DFT results

amorphous InGaZnO4 with a low mass density of 4.75 g cm⁻³, O atom (bonded to 2 Ga and 1 Zn; 3.97 Å from the defect) at interstitial H (charge -1; as H on metal; nearest metals In at 1.9 Å, In at 2.1 Å, In at 2.8 Å, In at 2.8 Å and Zn at 2.9 Å) by DFT (r2SCAN) (remark: not checked against measurements; a learned potential made the glass; the structure isn't a minimum in HSE06; usually not the lowest form at this charge; without the cell's charged background, about 0.2 eV higher per unit of positive charge; with the core hole its sign may differ) => initial-state contribution to the O 1s binding energy shift from the average over O atoms in the defect-free film 0.20 eV, initial-state oxygen 1s core-electron binding energy minus that of the same atom without the defect 0.00 eV